Calculated properties

When Sc4CoAg3 (P4/mmm) (+2.4% uniaxial strain along [001]) is calculated with PBEsol, the average volume per atom is 18.2 Å^3/atom.
When orthorhombic ordered CoS0.25Se0.75 (Pmn2_1, orthorhombic) is calculated with LAK, the density of states N(E) averaged over approximately EF ± 0.4 eV is 0.502 states/eV per atom.
When orthorhombic Co6Al5Si (Cmmm, orthorhombic) is calculated with HSEsol, the magnetic moment is 0.25 μB per atom.
When monoclinic C2F6Se (P2_1/m, monoclinic) is calculated with HSE06+BSE, the binding energy of the first direct exciton is 3.528 eV.
When cubic K2TaRuO6 (Fm-3m, cubic) is calculated with MACE-MPA-0 (machine-learned potential) (remark: not the ground state), the bulk elastic modulus is 166 GPa.
When monoclinic Ti2CuAl (P2_1/m, monoclinic) is calculated with r2SCAN, the density of states N(E) averaged over approximately EF ± 0.2 eV is 0.687 states/eV per atom.
We ran MACE-MPA-0 (machine-learned potential) on orthorhombic Ce2FeGe4 (Amm2, orthorhombic) (+2% axial strain in the [100] direction) and found that its average volume per atom is 20.6 Å^3/atom.
When tetragonal MnCo2Pd9 (P4/mmm, tetragonal) is calculated with HSE06, the formation energy from the elements is -0.37 eV per atom.
We ran RS-DDH on RbBaTeF (P4/nmm) and found that its computed min. direct gap is 3.131 eV.
We ran MACE-MPA-0 (machine-learned potential) on hexagonal NaSrSb (P6_3/mmc, hexagonal) and found that its formation energy from the elements is -0.75 eV per atom.
We ran r2SCAN on Al2PoTe2 (Imm2) and found that its transverse sound velocity vt of the polycrystalline aggregate is 1.747 km/s and its elastic Debye temperature θD is 178.9 K.
When rhombohedral AuInSe2 (R-3m, rhombohedral) is calculated with r2SCAN, the bulk elastic modulus is 55 GPa.
When orthorhombic Co2PtNi (Amm2, orthorhombic) is calculated with PBEsol, the longest Ni bond length in the first coordination shell is 2.653 Å.
We ran G0W0+BSE on PF3 (Ama2) (at 2 GPa) and found that its binding energy of the first direct exciton is 2.419 eV, its lowest dipole-allowed exciton energy is 7.666 eV and its n_BSE(589 nm) is 1.469.
We ran GLLB-SC on monoclinic Ga2AlP3 (Cm, monoclinic) (pressurized to 2 GPa) and found that its directional harmonic mean hole mass ⟨1/mh*⟩⁻¹ is 0.363 mₑ.
When cubic Sr2NiReO6 (Fm-3m, cubic) is calculated with r2SCAN, the magnetic moment is 0.30 μB per atom.